* Rh6 Sb1 W1 (P4/mmm): r²SCAN intraband plasma frequency 3.57 eV, square root of the mean-square Fermi velocity 4.01 ×10⁵ m/s, ρ_0λ product 16.4 ×10⁻¹⁶ Ω m², smallest intraband plasma frequency 3.09 eV, ω_p,max 3.79 eV, ρλ product along the best axis 15.0 ×10⁻¹⁶ Ω m²
* Sb1 Zn1 Zr4 (P4/mcc): r²SCAN intraband plasma frequency 2.98 eV, square root of the mean-square Fermi velocity 2.96 ×10⁵ m/s, ρ_0λ product 17.7 ×10⁻¹⁶ Ω m², smallest intraband plasma frequency 2.86 eV, ω_p,max 3.21 eV, ρλ product along the best axis 17.2 ×10⁻¹⁶ Ω m²